Computed values

With r2SCAN, we obtain for HfZr7C4N (No. 160) a volume of 16 Å³ per atom.
Calculations on a slab cut parallel to the (100) plane of CrCo5 (thickness ≈ 7 Å, indexed as {110} in the underlying cubic cell, Fe substituted for the outermost Co) with r2SCAN (remark: doubtful) yield a work function of 4.0 eV.
With HSE06, we obtain for In_{Cd} (site 1 of 2) in Cd3HgSe2Te2 (No. 38) (x_In = 8.33%) a theoretical widest gap near the Fermi level of 0.598 eV and a theoretical gap between filled and empty levels of 0.000 eV.
With r2SCAN, we obtain for Ga_{Nb} in rhombohedral KNbO3 (No. 160) (1/9 substitution) a theoretical widest gap near the Fermi level of 2.502 eV and a theoretical gap between filled and empty levels of 0.000 eV.
With r2SCAN, we obtain for the (100) surface of SrAu5Ga (No. 119) (thickness t = 7.1 Å) a mean distance to the nearest neighbour of 2.699 Å, a distance between the film's outermost nuclei of 5.710 Å and a shortest distance between two atoms of 2.638 Å.
Calculations on the (110) surface of Y2IrNi (No. 225) (thickness t = 11.9 Å) with r2SCAN yield a theoretical band gap of 0.0 eV.
With HSE06, we obtain for In_{i}^{0} in Zr2Rh2In (No. 127) (30-atom cell, chemical potentials of the pure elements) (remark: doubtful: it includes the strain energy of another functional's geometry) a formation energy of 2.2 eV.
With r2SCAN, we obtain for Cl_{i}^{0} in Tl2MnCl2Br4 (No. 139) (cell size N_atoms = 36) a largest spin moment on one atom of 3.086 μB.
With r2SCAN, we obtain for Pt_{i}^{0} in Sc6PtSn2 (No. 157) (cell size N_atoms = 27) a largest shift of a host atom of 0.700 Å.
Calculations on Ga_{B} in AgBC4N4 (No. 215) (1/4 substitution) with r2SCAN+rVV10 yield a theoretical widest gap near the Fermi level of 4.424 eV and a theoretical gap between filled and empty levels of 4.424 eV.
With PBEsol, we obtain for the (100) surface of Ba2Sr2P2O (I4/mmm) (9.6 Å film) a surface energy of 0.7 J/m².
With PBEsol, we obtain for WMo3P6Sb2 (No. 8) a formation energy of -0.4 eV per atom.